Calculated properties

Formula; Space group; Theory; Remark; Mixing enthalpy with respect to Pm-3m Hf3Pb and Pm-3m Pt3Pb [meV per atom]
Pb2Pt5Hf; I4/mmm; PET-OMat-S (machine-learned potential); doubtful: the cell and its end members may not have kept one structure; -219.6
PbPtHf2; P4/mmm; RPA@r²SCAN; -; -286.7